When the reaction O-H* + SiMe3(NEt2) → O-SiMe2(NEt2)* + CH4 (first ligand exchange) on amorphous SiO2 with an areal OH density of 4.1 groups/nm² (1.45 nm² supercell) is calculated with r2SCAN+rVV10 (remark: not checked against measurements; one patch of a glass that a learned potential made), the binding energy before reaction (negative if bound) is -1.06 eV, the energy of the separated products relative to the separated reactants is -1.77 eV, the reaction energy from separated reactants to separated products, best site found is -2.13 eV, the reaction energy from separated reactants to adsorbed products, before desorption is -1.97 eV and the product desorption energy is 0.21 eV. When the etch step (*Si)SiF3 + H2O2(g) → *Si(OH) + SiF3(OH)(g) (H2O2 breaking the last Si-Si back bond; once the site has reacted with 2 HF) on Si(100)-(2×1), with one H on each dimer atom (1.18 nm² cell) is calculated with rev-vdW-DF2//r2SCAN+rVV10 (remark: not checked against measurements), the initial-state adsorption energy E_ads (negative values indicate binding) is -0.30 eV and the ΔE (separated reactants → separated products) is -4.88 eV.